Computed values

* HCOO adsorbed on Rh(111), cell cross-section 1.01 nm^2: rev-vdW-DF2 Ē_f per adsorbate (θ = 1.0 nm⁻², zero of energy: H₂O(g), CH₄(g), H₂(g)) 1.13 eV, Ē_f per adsorbate (θ = 3.0 nm⁻², zero of energy: H₂O(g), CH₄(g), H₂(g)) 1.09 eV, Ē_f per adsorbate (θ = 5.0 nm⁻², zero of energy: H₂O(g), CH₄(g), H₂(g)) 1.11 eV, Ē_f per adsorbate (θ = 6.0 nm⁻², zero of energy: H₂O(g), CH₄(g), H₂(g)) 1.11 eV, Ē_f per adsorbate (θ = 7.0 nm⁻², zero of energy: H₂O(g), CH₄(g), H₂(g)) 1.12 eV, Ē_f per adsorbate (θ = 7.9 nm⁻², zero of energy: H₂O(g), CH₄(g), H₂(g)) 1.16 eV